Calculated properties

We ran GGA-PBEsol on AsTeS (C2/m, monoclinic) (remark: doubtful: the gap is so narrow that the bands may be inverted) and found that its hole mass (harmonic mean over directions) is 0.179 m_e.
We ran r²SCAN on Zn<sub>2</sub>Ga<sub>2</sub>Sn<sub>2</sub>BiSb<sub>5</sub> (C2, monoclinic) and found that its volume is 31 Å³ per atom.
We ran LDA on ordered MgGe<sub>0.5</sub>Si<sub>0.5</sub>As<sub>2</sub> (I-4, tetragonal) and found that its calculated band gap is 1.0 eV.
We ran GGA-PBEsol on Nb2GaAl3 (R-3m) (at 6 GPa) and found that its lowest optical phonon at the zone centre (negative if imaginary) is 100.8 cm⁻¹.
When MgIrAgIn (F-43m) is calculated with MS-B86bl, the volume is 17 Å³ per atom.
We ran MACE-MPA-0+D3(BJ) (machine-learned potential) on SrCaZnS3 (C2/c) and found that its volume is 22 Å³ per atom.
We ran r²SCAN on K3PbSe3 (C2/m) and found that its mean electron effective mass is 0.54 electron masses.
We ran LDA on Mg3Rh2PdIn3 (P-62m) and found that its volume is 17 Å³ per atom.
We ran r²SCAN on Ga4N3As (P3m1) (-1.5% biaxial strain in the (10-10) plane) and found that its resistivity at 300 K is 31 μΩ cm.
We ran PBEsol+DMFT on CoPtSi4 (P4/mmm) and found that its largest lasting moment of a d shell in the paramagnet is 0.020 μB, its largest instantaneous moment of a d shell is 1.281 μB and its mass enhancement of the quasiparticles is 1.042.
We ran GGA-PBEsol on Lu<sub>2</sub>In (P6<sub>3</sub>/mmc, hexagonal) (fixed Y<sub>2</sub>In cell) and found that its density of states within about 0.2 eV of the Fermi level is 1.137 states/eV per atom.
We ran HSE on Mo<sub>2</sub>Si (I4/mmm, tetragonal) and found that its density of states within about 0.2 eV of the Fermi level is 0.473 states/eV per atom and its mean Fermi velocity is 5.290 10⁵ m/s.
We ran HSE on KLuO<sub>2</sub> (P6<sub>3</sub>/mmc, hexagonal) and found that its elastic constant C13 is 31.93 GPa, its elastic constant C33 is 164.9 GPa, its elastic constant C44 is 32.66 GPa, its Poisson's ratio (Hill average) is 0.249, its longitudinal speed of sound in a polycrystal is 4.995 km/s and its transverse speed of sound in a polycrystal is 2.888 km/s.
When FeCuC5N6O (I4mm) (-2.4% biaxial strain in the (001) plane) is calculated with DSH, the calculated band gap is 6.5 eV.
We ran GGA-PBEsol on wolframite-type magnesium molybdate ((001)-plane biaxial strain: -1.2%) (remark: without LO-TO splitting) and found that its highest zone-center phonon frequency is 896 cm⁻¹.
We ran mBEEF on ordered CdSiP<sub>0.5</sub>Sb<sub>0.5</sub>As (C2, monoclinic) (uniaxially strained by +1% along [010]) and found that its energy relative to the unstrained cell is 0.474 meV/atom and its uniaxial stress, positive in tension is 0.688 GPa.